DFT results

PNF2 [Cmc2_1, orthorhombic] by optB86b-vdW => volumetric mass density 2.50 g/cm³, energy above the convex hull of competing phases -79 meV atom⁻¹; vs expt.: PNF2 (monoclinic, high-temperature form, P21/c): density = 2.2 g/cm³ (pycnometry)
YZr2N3 [I4/mmm, tetragonal] by GGA-PBEsol => volumetric mass density 6.93 g/cm³, energy above the convex hull of competing phases 42 meV atom⁻¹, density of states at the Fermi level 0.26 per eV per atom
Sc2BiTe [Pbcm, orthorhombic] by r²SCAN => volumetric mass density 6.62 g/cm³, energy above the convex hull of competing phases -10 meV atom⁻¹, cohesive energy (E_coh) 4.26 eV atom⁻¹, density of states at the Fermi level 0.50 per eV per atom
CdGaON [Pca2_1, orthorhombic] by r²SCAN+D4 => volumetric mass density 6.61 g/cm³, energy above the convex hull of competing phases 42 meV atom⁻¹
TiFeSb [F-43m] by r²SCAN+rVV10 => volumetric mass density 7.03 g/cm³, energy above the convex hull of competing phases 24 meV atom⁻¹, cohesive energy (E_coh) 4.57 eV atom⁻¹, density of states at the Fermi level 0.40 per eV per atom
Zr6FeSn2 [P-62m, hexagonal] by r²SCAN => volumetric mass density 7.19 g/cm³, energy above the convex hull of competing phases 25 meV atom⁻¹, cohesive energy (E_coh) 5.42 eV atom⁻¹, density of states at the Fermi level 0.96 per eV per atom
Nd3BiO4Cl4 [Pmm2] by HSE => volumetric mass density 6.26 g/cm³, energy above the convex hull of competing phases -10 meV atom⁻¹
Ta3FeRu2 [Cmmm, orthorhombic] by r²SCAN => volumetric mass density 14.43 g/cm³, energy above the convex hull of competing phases 20 meV atom⁻¹, cohesive energy (E_coh) 7.16 eV atom⁻¹, density of states at the Fermi level 0.47 per eV per atom
PdIn2 [Fm-3m, cubic] by r²SCAN => volumetric mass density 8.54 g/cm³, energy above the convex hull of competing phases 9 meV atom⁻¹, cohesive energy (E_coh) 3.45 eV atom⁻¹, density of states at the Fermi level 0.37 per eV per atom
GaVO3 [R-3, rhombohedral] by r²SCAN+U => volumetric mass density 5.64 g/cm³, energy above the convex hull of competing phases 32 meV atom⁻¹
ordered W0.875Mo0.125 [R-3m, rhombohedral] by r²SCAN => volumetric mass density 18.08 g/cm³, energy above the convex hull of competing phases -1 meV atom⁻¹, cohesive energy (E_coh) 7.68 eV atom⁻¹, density of states at the Fermi level 0.37 per eV per atom
LiCaNi2P2 [P-3m1, trigonal] by r²SCAN+rVV10 => volumetric mass density 4.43 g/cm³, energy above the convex hull of competing phases 35 meV atom⁻¹, cohesive energy (E_coh) 4.33 eV atom⁻¹, density of states at the Fermi level 0.52 per eV per atom
Y2NiZn [Amm2, orthorhombic] by r²SCAN => volumetric mass density 5.76 g/cm³, energy above the convex hull of competing phases 38 meV atom⁻¹, cohesive energy (E_coh) 3.93 eV atom⁻¹, density of states at the Fermi level 0.85 per eV per atom
BaFeF4 [Cmc2_1, orthorhombic] by r²SCAN+rVV10 => volumetric mass density 5.04 g/cm³, energy above the convex hull of competing phases 28 meV atom⁻¹, cohesive energy (E_coh) 5.10 eV atom⁻¹; vs expt.: density = 4.74 g/cm³
AuTa3O8 [Ibam, orthorhombic] by r²SCAN => volumetric mass density 10.78 g/cm³, energy above the convex hull of competing phases 135 meV atom⁻¹, cohesive energy (E_coh) 6.75 eV atom⁻¹
Ba2FeO4 [P2_1/c, monoclinic] by r²SCAN => volumetric mass density 5.54 g/cm³, energy above the convex hull of competing phases 11 meV atom⁻¹, cohesive energy (E_coh) 5.30 eV atom⁻¹